Computed values

With r²SCAN+rVV10, we obtain for one Cl atom on isolated single-layer h-BN with a tetravacancy (N + 3 nearest neighbours) whose 6 rim atoms are O-substituted (remark: r2SCAN+rVV10 missed the one such barrier measured; a trap on the path costs more to leave; the atom probably desorbs more easily than it passes) a barrier to pass through the sheet from where it lands of 1.18 eV.
With HSE06+rVV10 on r²SCAN+rVV10 geometries, we obtain for single Ca atom on suspended single-layer 1T-HfSe2 with one V_Se in the top face (remark: not checked against measurements; may not be converged) a barrier to pass through the sheet from where it lands (from above) of 3.29 eV and a barrier to pass through the sheet from where it lands (from below) of 2.80 eV.